According to RPBE-D3//r²SCAN+rVV10, ZrCl₄ on non-crystalline SiO₂ with 4.1 F per nm² (coverage 0.69 per nm², intact) (remark: not checked against measurements; one small patch, and a learned potential made the glass; the surface is metastable, as it has a lower form) has an electronic adsorption energy ΔE_ads, exothermic negative of -0.45 eV.